Computed values

Crystal; Symmetry; Case; Theory; Nearest-neighbour Pt–As distance, charge state -1 [angstrom]; Magnitude of the Pt displacement from its lattice site for defect charge -1 [angstrom]; Nearest-neighbour Pt–As distance, charge state -2 [angstrom]; Magnitude of the Pt displacement from its lattice site for defect charge -2 [angstrom]; Nearest-neighbour Pt–Al distance, charge state -3 [angstrom]; Magnitude of the Pt displacement from its lattice site for defect charge -3 [angstrom]
cubic ordered In0.25Al0.75As; P-43m, no. 215; platinum-on-indium substitution, ordered alloy; DD-RSH-CAM; 2.44; 0.19; 2.45; 0.01; 2.46; 0.56